When ScGaN₂ (112̄0) (P3m1) (thickness t = 5.1 Å) is calculated with DFT-PBE, the electron affinity χ is 2.9 eV.

We ran DFT-PBE on Cs₃OCl (010) (Pnma) (thickness t = 4.5 Å) and found that its electron affinity χ is 1.1 eV.

We ran PBE0@PBE on the (11-20) surface of BaCaF4 (R-3m) (8.3 Å film) and found that its electron affinity χ is 0.5 eV.

When a sheet of ScSbSeTe2 (R3m) (2 layers) is calculated with optB88-vdW (remark: doubtful), the electron affinity χ is 5.8 eV.

We ran DFT-r2SCAN on the (101̄0) face of KAlMo₂O₈ (potassium aluminum molybdate) (P3̄m1) (thickness t = 4.9 Å) and found that its electron affinity χ is 5.9 eV.

We ran vdW-DF2 on a 2D sheet of GeSb₂Te₄ (GST124) (R3m) (2 layers thick) (remark: doubtful) and found that its electron affinity χ is 5.2 eV.

We ran DFT-PBE on Ga₂AlSb₃ (112̄0) (P3m1) (thickness t = 8.8 Å) and found that its electron affinity χ is 3.9 eV.

We ran HSE06@PBE on alpha-zinc dichloride (110) (thickness t = 6.2 Å) and found that its electron affinity χ is 3.4 eV.

When Zn₂SSe (112̄0) (P3m1) (thickness t = 3.8 Å) is calculated with BLYP+D3, the electron affinity χ is 2.4 eV.

When GaAlO₃ (112̄0) (R3̄) (thickness t = 4.9 Å) is calculated with DFT-PBEsol, the electron affinity χ is 4.9 eV.

We ran PW91 on monoclinic lanthanum borate (010) (thickness t = 10.3 Å) and found that its electron affinity χ is 2.6 eV.

We ran rVV10 on a 2D sheet of CdI2-type hafnium diselenide (2 layers thick) and found that its electron affinity χ is 5.1 eV.

We ran DFT-PBEsol on the (112̄0) face of PbS (lead(II) sulfide) (P6₃mc) (thickness t = 6.2 Å) and found that its electron affinity χ is 4.0 eV. In experiments on PbS (Fm-3m), the electron affinity is 4.6 eV (300 K).

When a 2D sheet of LaYGeI₂ (R3m) (1L) is calculated with revPBE (remark: doubtful), the electron affinity χ is 4.4 eV.

When a sheet of GeWTe3 is calculated with DFT-PBEsol, the electron affinity χ is 4.3 eV.

We ran PBE0@PBE on PbCdSSe (112̄0) (R3m) (thickness t = 8.5 Å) and found that its electron affinity χ is 3.1 eV.